DFT results

| Formula | Space group | Method | Calculated band-gap energy [eV] |
|---|---|---|---|
| monoclinic Sc2InAl2N5 | C2/m | hybrid DFT (HSE06) | 3.02 |